Compound & System & Functional & Remark & Result \\
\hline
hydroxylated wurtzite ZnO(0001) surface with 5.6 OH per nm² in bridge sites & surface Zn atom (bonded to 4 O; 1.3 Å below the adsorbate-free surface's top heavy atom; one of 2 alike) beside intact adsorbed MeOH, coverage 0.92 per nm² & r2SCAN+rVV10 & the slab has an unscreened polarization field; a bond of the surface opens & distance from Zn to its nearest bonded O neighbour 1.95 Å; longest Zn-O bond distance 2.04 Å \\
bare amorphous InGaZnO4 & surface Zn atom (bonded to 3 O, and to O of the adsorbate; 1.6 Å below the adsorbate-free surface's top heavy atom) beside intact adsorbed EtOH, coverage 0.86 per nm² & r2SCAN+rVV10 & one small patch, and a learned potential made the glass & distance from Zn to its nearest bonded O neighbour 1.90 Å; longest Zn-O bond distance 2.03 Å; substrate–adsorbate bond distance d(Zn–O) 2.01 Å \\